clean W(110) vs. amorphous SiO2 with 4.1 OH/nm², initial uptake of (cyclopentadienyl)tris(dimethylamido)hafnium after the inhibitor HCOOH (100 Pa; a layer with a one-molecule gap in each cell wherever it stays), under 10 Pa of precursor / transition-state theory on rev-vdW-DF2//r2SCAN+rVV10 (no better than guessing on published processes) (remark: this method missed its lab check on sticking probabilities; first steps on ideal surfaces, not a film's selectivity; one patch of a glass that a learned potential made; the slab has a lower form; this approach missed its lab check on selectivity; uptake on SiO2 is rough; uptake on W(110) is rough) / log10 of the relative uptake rate on W(110) versus SiO2 at 150 °C -12.1